Computed values

Crystal, Case, Functional, Remark, ⁴³Ca hyperfine tensor eigenvalue of smallest absolute value [MHz], ⁴³Ca hyperfine tensor eigenvalue of intermediate absolute value [MHz], Largest principal ⁴³Ca hyperfine interaction constant by absolute value [MHz]
alpha-Al2O3, "Ca at the Al position paired with N at the O position, charge -1, spin 1/2, about C1 symmetry, nucleus: Ca with 5 O at 2.07 to 2.29 Å and 1 N at 2.31 Å, part of the defect, 2.31 Å from the atom with the most spin", DFT-HSE06, the isotropic part lacks core polarization, -12.3, -12.3, -25.6
α-GaN, "Ca at the Ga position paired with Sc at the Ga position, charge 0, spin 1/2, about C1 symmetry, nucleus: Ca with 4 N at 2.19 to 2.25 Å, part of the defect, 2.25 Å from the atom with the most spin", DFT-HSE06, the isotropic part lacks core polarization, -6.31, -6.40, -27.9